When MgZnGa4O8 (F-43m) is calculated with PBE+D3 (remark: doubtful: it includes the strain energy of another functional's geometry), the ΔH$_{mix}$ relative to ZnGa$_{2}$O$_{4}$ (Fd-3m) and MgGa$_{2}$O$_{4}$ (Fd-3m) is -1.347 meV/atom.